{"formula": "CaZn2As2", "sg": "P-3m1", "case": "(10-11) surface, 9.7 Å film", "xc": "PBEsol", "conduction band minimum below the vacuum level [eV]": 3.94}
{"formula": "TiPtS2Se2", "sg": "P-3m1", "xc": "r²SCAN+rVV10", "density of states N(E) averaged over approximately E_F ± 0.4 eV [states/eV per atom]": 0.171}
{"formula": "KLaO4Ti (100) surface", "sg": "P4/nmm", "case": "7.6 Å thick", "xc": "r²SCAN+rVV10", "VBM depth below vacuum [eV]": 4.80}
{"formula": "InGaSe2", "sg": "C2/m", "case": "sheet, 2 layers", "xc": "PBE+D3(BJ)", "calculated E_g (direct) [eV]": 1.100}
{"formula": "L11 CoPt (11-20) surface", "case": "4.1 Å thick", "xc": "MEAM (force field)", "surface energy σ [J m-2]": 2.20}
{"formula": "ordered In0.5Al0.5Sb", "sg": "P3m1", "case": "Zn_In defect, x_Zn = 11.1%", "xc": "r2SCAN", "lattice parameter a [Å]": 4.456, "c lattice constant [Å]": 7.390, "⟨d⟩ from the doped site to its 4 NNs [Å]": 2.637, "change in cell volume per atom [%]": -1.524}
{"formula": "AlIn4P3Sb2", "sg": "Cm", "case": "Si_Sb defect (next to 3 Al and 1 In), on 1 of 6 sublattice sites", "xc": "r2SCAN", "substitution energy E_sub [eV]": 1.24}
{"formula": "Ge3Si11", "sg": "Imm2", "case": "B_Si defect (site 4 of 11), x_B = 9.09%", "xc": "PBEsol", "remark": "doubtful", "total spin magnetic moment of the cell [μ_B]": 0.183, "largest local spin magnetic moment μ_spin [μ_B]": 0.026}
{"formula": "ordered Zr0.5Ti0.5 (10-10) surface", "sg": "P-3m1", "case": "7.9 Å thick", "xc": "EAM (force field)", "surface energy σ [J m-2]": 1.32}
{"formula": "MoNbS2Se2", "sg": "P-6m2", "case": "neutral V_Mo defect, 24-atom cell, μ_i = μ_i(pure element)", "xc": "SevenNet-l3i5 (machine-learned potential)", "remark": "doubtful: it includes the strain energy of another functional's geometry", "E_f [eV]": 3.47}
{"formula": "InPPd5", "sg": "P4/mmm", "case": "neutral Pd_P defect, 28-atom cell, μ_i = μ_i(pure element)", "xc": "PET-OMAD-S (machine-learned potential)", "E_f [eV]": 4.04}
{"formula": "boron nitride (BN)", "case": "(10-10)-oriented film, t ≈ 9 Å, outermost B atoms replaced with Al", "xc": "PBEsol", "E_vac − E_F [eV]": 3.89}
{"formula": "GeSb2SnTe5 (010) surface", "sg": "Cm", "case": "12.4 Å thick", "xc": "PBE", "surface energy σ [J m-2]": 0.11}
{"formula": "α-germanium(II) sulfide", "case": "isolated sheet, 1-layer slab", "xc": "rev-vdW-DF2", "cleaving energy [J m-2]": 0.49}
{"formula": "molybdenum (Mo)", "case": "(110) face, 15.6 Å thick", "xc": "PBE", "surface energy σ [J m-2]": 2.89, "measured": "Mo (bcc, Im-3m): mean surface energy = 2.2 J/m²"}
{"formula": "Mg2O3Zn", "sg": "I4/mmm", "case": "F_O defect (next to 2 Mg and 4 Zn), on 1 of 15 sublattice sites", "xc": "PBEsol", "calculated largest energy gap near the Fermi level [eV]": 2.183, "calculated electronic gap between occupied and empty levels [eV]": 0.000}
{"formula": "ordered In0.5Ga0.5N (11-20) surface", "sg": "P3m1", "case": "5.0 Å thick", "xc": "PBE+D3(BJ)", "conduction band minimum below the vacuum level [eV]": 4.63}
{"formula": "AsNbPTa", "sg": "Imm2", "xc": "PET-OMat-S (machine-learned potential)", "bulk modulus B [GPa]": 181}
{"formula": "Mo3N2Ti (010) surface", "sg": "Imm2", "case": "8.4 Å thick", "xc": "PBEsol", "average nearest-neighbor distance ⟨d_NN⟩ [Å]": 2.044, "distance between the top and bottom atomic planes of the slab [Å]": 6.705, "smallest interatomic separation [Å]": 1.979}
{"formula": "FeGe2", "sg": "I4/mcm", "case": "(101) surface, 5.6 Å film", "xc": "PBEsol", "remark": "not the ground state", "surface energy σ [J m-2]": 1.31}
{"formula": "Sb2Se3", "sg": "Pnma", "case": "sheet, 2 layers", "xc": "PBE+D3(BJ)", "cleaving energy [J m-2]": 0.56}
{"formula": "H2MgMoO5", "sg": "P-1", "case": "neutral V_Mg defect, 36-atom cell, μ_i = μ_i(pure element)", "xc": "PBE", "E_f [eV]": 8.22}
{"formula": "BaTaS3", "sg": "P63/mmc", "case": "(10-10) surface, 11.8 Å film", "xc": "SevenNet-l3i5 (machine-learned potential)", "surface energy σ [J m-2]": 0.14}
{"formula": "Al2As2Cs2O7", "sg": "Imm2", "xc": "MACE-MPA-0 (machine-learned potential)", "formation energy from the elements [eV per atom]": -2.27}